First-principles data

When an antiparallel bilayer in AbC BaC stacking made of CdI2-type ZnBr2 lying on ZrS2 (stacking order: bottom → top, anions: uppercase, in-plane lattices: strained to match) is calculated with rev-vdW-DF2 (remark: not checked against measurements), the Δφ (electrostatic potential in vacuum, above minus below) is 68.4 mV, the interlayer shear mode (SM) frequency for rigid layers is 13.1 cm-1 and the layer-breathing mode (LBM) frequency for rigid layers is 33.6 cm-1.

When a 180°-twisted MgBr2 bilayer with AbC AcB stacking (bottom-up stacking notation, uppercase anions) is calculated with r2SCAN+rVV10 (remark: not checked against measurements), the Δφ (electrostatic potential in vacuum, above minus below) is -4.8 mV, the ⟨φ⟩_top − ⟨φ⟩_bottom (layer averages of the electrostatic potential at the atoms) is -4.3 mV and the interlayer charge transfer (electrons moved from the lower to the upper layer) is 0.04 ×10¹² cm⁻².